Computed values

## RaSb2O6 (#162), ε_biax = +1.5% in the (0001) plane
HSE06 results
strain perpendicular to the (0001) plane: -1.316 %

## In2Al3P5 (#160), ε_biax = -1% in the (0001) plane
PBEsol results
strain perpendicular to the (0001) plane: 0.585 %

## SnPt2SSe5 (#156), ε_biax = +3% in the (0001) plane
r2SCAN+D3(BJ) results
strain perpendicular to the (0001) plane: -5.212 %

## Ga3AlAs3Sb (#160), ε_biax = +1.2% in the (0001) plane
HSE06 results
strain perpendicular to the (0001) plane: -0.523 %

## Sc2GeAt2 (#166), ε_biax = -1% in the (0001) plane
r2SCAN+D3(BJ) results
strain perpendicular to the (0001) plane: 0.579 %

## LaTiNi2Ge2 (#164), ε_biax = +1% in the (0001) plane
r2SCAN results
strain perpendicular to the (0001) plane: -0.730 %

## Ni5Cu (#187), ε_biax = +1.5% in the (0001) plane
PBEsol results
strain perpendicular to the (0001) plane: -1.064 %

## HfCuIn (#189), ε_biax = +0.5% in the (0001) plane
r2SCAN results
strain perpendicular to the (0001) plane: -0.561 %

## MgLa2GeO6 (R-3), -2% biaxial strain in the (0001) plane
HSE06 results
strain perpendicular to the (0001) plane: 1.242 %

## Pb4STe3 (#166), ε_biax = +1.5% in the (0001) plane
r2SCAN results
strain perpendicular to the (0001) plane: -1.556 %

## NbGeC2 (#156), ε_biax = -2% in the (0001) plane
r2SCAN results
strain perpendicular to the (0001) plane: 1.158 %

## Zr4N3 (#160), ε_biax = +1.6% in the (0001) plane
r2SCAN results
strain perpendicular to the (0001) plane: -1.044 %

## Mo3W3Si2 (R32), +1% biaxial strain in the (0001) plane
r2SCAN results
strain perpendicular to the (0001) plane: -0.852 %

## NbSn2S2Se4 (P3m1), +2.4% biaxial strain in the (0001) plane
r2SCAN+D3(BJ) results
strain perpendicular to the (0001) plane: -4.127 %

## α-silver gallate, ε_biax = +2.25% in the (0001) plane
HSE06 results
strain perpendicular to the (0001) plane: -0.763 %

## Ga3AlTeSe3 (#156), ε_biax = +1.5% in the (0001) plane
HSE06+D3 results
strain perpendicular to the (0001) plane: -0.783 %